Computed values

[r²SCAN] Hf₂Hg (space group I4/mmm): mean interband ε2 from 800 to 2500 nm = 14
[r²SCAN] Zr₅ZnBi₃ (space group P6₃/mcm): mean interband ε2 from 800 to 2500 nm = 37
[r²SCAN] Sc₂HfRu₃ (space group P3̄m1): mean interband ε2 from 800 to 2500 nm = 12
[r2SCAN+rVV10] Ba₃Pt₂Sb₄ (space group C2/m): mean interband ε2 from 800 to 2500 nm = 23